DFT results

compound, space group, functional, result, experiment
Cd₂Sb₂Sr, "P-3m1, trigonal", r2SCAN+rVV10, "max. phonon frequency 164 cm-1; ωLO,max at Γ 164 cm-1; average phonon frequency 98 cm-1; first-moment Debye temperature 189 K; maximum phonon gap 0 cm-1; energy of zero-point lattice vibrations 18.3 meV per atom", -
CuC₂NH₂Br, "P-1, triclinic", r2SCAN+rVV10, max. phonon frequency 3180 cm-1; average phonon frequency 853 cm-1; first-moment Debye temperature 1636 K; maximum phonon gap 1543 cm-1; energy of zero-point lattice vibrations 158.6 meV per atom; specific heat capacity at constant volume cV (T = 298 K) 0.497 J/(g K), -
stibnite-type Bi₂S₃, -, r2SCAN+rVV10, max. phonon frequency 305 cm-1; average phonon frequency 157 cm-1; first-moment Debye temperature 300 K; maximum phonon gap 0 cm-1; energy of zero-point lattice vibrations 29.1 meV per atom; specific heat capacity at constant volume cV (T = 298 K) 0.229 J/(g K), -
BaCl2, P-62m, r2SCAN+rVV10, "max. phonon frequency 236 cm-1; ωLO,max at Γ 231 cm-1; average phonon frequency 126 cm-1; first-moment Debye temperature 241 K; maximum phonon gap 0 cm-1; energy of zero-point lattice vibrations 23.4 meV per atom", -
O₄SrTe, "Pbcn, orthorhombic", r²SCAN, "max. phonon frequency 792 cm-1; ωLO,max at Γ 792 cm-1; average phonon frequency 362 cm-1; first-moment Debye temperature 695 K; maximum phonon gap 43 cm-1; energy of zero-point lattice vibrations 67.4 meV per atom", -
NiO₁₀Te₂V₂, "P-1, triclinic", r2SCAN+U, "max. phonon frequency 938 cm-1; ωLO,max at Γ 938 cm-1; average phonon frequency 383 cm-1; first-moment Debye temperature 734 K; maximum phonon gap 8 cm-1; energy of zero-point lattice vibrations 71.2 meV per atom", -
KS₂Y, "R-3m, rhombohedral", r2SCAN+rVV10, "max. phonon frequency 324 cm-1; ωLO,max at Γ 324 cm-1; average phonon frequency 181 cm-1; first-moment Debye temperature 347 K; maximum phonon gap 0 cm-1; energy of zero-point lattice vibrations 33.7 meV per atom", -
F₂Zn, "Pbcn, orthorhombic", r²SCAN, max. phonon frequency 512 cm-1; average phonon frequency 258 cm-1; first-moment Debye temperature 495 K; maximum phonon gap 0 cm-1; energy of zero-point lattice vibrations 48.0 meV per atom; specific heat capacity at constant volume cV (T = 298 K) 0.626 J/(g K), "F2Zn (rutile, P42/mnm): Debye temperature = 416.7 K (296 K, from elastic constants, from Hill average sound velocities at room temperature, ultrasonic pulse)"
CaMg₂O₈P₂, "P-3, trigonal", r²SCAN, "max. phonon frequency 1267 cm-1; ωLO,max at Γ 1267 cm-1; average phonon frequency 482 cm-1; first-moment Debye temperature 925 K; maximum phonon gap 277 cm-1; energy of zero-point lattice vibrations 89.6 meV per atom", -
α-quartz-type FeO₄P, -, r2SCAN+U, "max. phonon frequency 1168 cm-1; ωLO,max at Γ 1162 cm-1; average phonon frequency 486 cm-1; first-moment Debye temperature 933 K; maximum phonon gap 330 cm-1; energy of zero-point lattice vibrations 90.4 meV per atom", -
CuFeSe2, P-42m, r²SCAN, "max. phonon frequency 265 cm-1; ωLO,max at Γ 265 cm-1; average phonon frequency 154 cm-1; first-moment Debye temperature 295 K; maximum phonon gap 38 cm-1; energy of zero-point lattice vibrations 28.6 meV per atom", -
NaClO4·H2O, C2/c, r²SCAN, "max. phonon frequency 3760 cm-1; ωLO,max at Γ 3760 cm-1; average phonon frequency 719 cm-1; first-moment Debye temperature 1379 K; maximum phonon gap 1975 cm-1; energy of zero-point lattice vibrations 133.7 meV per atom", -